Calculated properties

r2SCAN predicts that a Si dopant on an O site in cubic La₂O₃ [Ia3̄, No. 206] has an unpaired electron count at charge -2 of 0.0. DLPNO-CCSD(T)/CBS//B3LYP-D4 plus ωB97M-V/SMD solvation gives H₃O⁺-mediated Si–N hydrolysis in the SiN_x cluster model Si(NH₂)₂(OH)-NHSiH₃ in aqueous acid (1 explicit waters added, 1 mol/L etchant, associative (A) path, not the lowest-lying path found) (remark: this method missed its lab check; with so few waters the barrier may be far off; ωB97M-V's Si-N barriers are far below those from measured etch rates) a Gibbs free energy barrier at 25 °C (largest rise from the reactants or any preceding minimum) of 108.9 kJ/mol.